First-principles data

With r2SCAN+D3(BJ), we obtain for Ga4TeSeS2 (Pm) an electron band mass of 0.30 m0. Calculations on CsRb3Li4Si2O8 (P1) with r²SCAN yield an electron band mass of 0.47 m0. Calculations on InAl₄N₄As (I-4) with TPSS yield an electron band mass of 0.20 m0. With HSE06, we obtain for AgZnAlTe3 (P1) an electron band mass of 0.14 m0. With r²SCAN, we obtain for Al₃Ga₃PAs₂Sb₃ (Cm) an electron band mass of 0.09 m0. Calculations on MgHgCd₆S₄Se₄ (Pm) with r²SCAN yield an electron band mass of 0.12 m0. Calculations on Li₄ZnN₂ (R-3m) with rSCAN yield an electron band mass of 0.64 m0. With r²SCAN, we obtain for Cu₂CdSiS₂Se₂ (Fmm2) an electron band mass of 0.17 m0. With r2SCAN+D3(BJ), we obtain for a nanosheet of USeO₅ (P2₁/m) (2L) (remark: doubtful) an electron band mass of 8.90 m0. Calculations on Cs₃CrF₆ (Fm-3m) with PBEsol (remark: doubtful) yield an electron band mass of 1.74 m0. With r2SCAN+D3(BJ), we obtain for RhTeBr (P3m1) an electron band mass of 0.86 m0. Calculations on HfSn₂S₅Se (Cm) with LDA yield an electron band mass of 0.82 m0. Calculations on SrSn₂Te₃ (Immm) with LDA yield an electron band mass of 0.13 m0. With SOGGA, we obtain for Ge₆SnSe₈ (R-3) an electron band mass of 0.75 m0. With MS2, we obtain for SnGeSSe (P21/m) (remark: doubtful) an electron band mass of 0.34 m0. With r²SCAN, we obtain for Pb2CdSTe2 (P-3m1) an electron band mass of 0.20 m0. With PBEsol, we obtain for Cs2Na2Tl2BiSb (Pm) (remark: doubtful: the gap is so narrow that the bands may be inverted) an electron band mass of 0.32 m0. With MS2, we obtain for PoBiBr (P3m1) an electron band mass of 0.13 m0. Calculations on Sc₄SbAs₃O₁₂ (R3m) with r²SCAN yield an electron band mass of 0.95 m0. With MGGAC, we obtain for Mg2GaPN4 (Pmn21) an electron band mass of 0.33 m0. Calculations on Ir₄Bi₃AsS₄ (R3) with PBEsol yield an electron band mass of 0.50 m0. With LDA, we obtain for Al₄PAs₂Sb (I-42m) an electron band mass of 0.22 m0. Calculations on NaCuF₃ (Pnma) with r²SCAN yield an electron band mass of 2.86 m0. With PBEsol, we obtain for Rb2AgCl7 (C2/m) an electron band mass of 0.77 m0.